* GaAlNP (space group R3m), 2.5 GPa: PBE0 calculated minimum direct band gap 0.918 eV
* In$_3$Ga$_2$AlSb$_6$ (space group Cm): MACE-MPA-0+D3(BJ) (machine-learned potential) (remark: without LO-TO splitting) highest-frequency Γ mode without LO–TO splitting 302 cm⁻¹